Simulation summary

Cu5CoO4 (copper cobalt oxide) in Aea2 was studied in PBE+U, where its max. atomic spin moment ms equals 2.630 μB.
Sr2GaMnO5F in Pmmm was studied in PBE (remark: not the ground state), where its max. atomic spin moment ms equals 2.362 μB.
Cr4Mn4Ge7 in I4/mmm was studied in PBE, where its max. atomic spin moment ms equals 2.350 μB.
Within PBEsol, the Mn-Fe-Al compound MnFe2Al in I4/mmm (-1% biaxial strain in the (100) plane) is found to have a max. atomic spin moment ms of 2.117 μB, a total energy per atom referenced to zero strain of 3.606 meV per atom and a half-trace of the in-plane stress tensor (compression negative) of -5.338 GPa.
the Fe-Co-Tl-Ga compound Fe2Co4TlGa in R-3m was studied in PBE, where its max. atomic spin moment ms equals 2.794 μB.
Within RPBE, Sr2FeBiO6 (strontium iron bismuth oxide) in Fm-3m (remark: not the ground state) is found to have a max. atomic spin moment ms of 2.534 μB.
Mn2NH in R-3m (on the lattice of Mn2NF) was studied in HSEsol, where its max. atomic spin moment ms equals 4.049 μB.
Nb2VO6 (niobium vanadium oxide) in P42/mnm was studied in PBE+U, where its max. atomic spin moment ms equals 2.500 μB.
MgNi2F8 (magnesium nickel fluoride) in I422 was studied in r2SCAN, where its max. atomic spin moment ms equals 0.990 μB.
Within PBE, Hf9WCr3P (hafnium tungsten chromium phosphide) in P63/mmc is found to have a max. atomic spin moment ms of 0.000 μB.
monoclinic MnSb2S4 in C2/m (+0.75% biaxial strain in the (001) plane) was studied in r2SCAN, where its max. atomic spin moment ms equals 4.398 μB.
MnPbSTe in R3m was studied in PBE (remark: not the ground state), where its max. atomic spin moment ms equals 4.582 μB.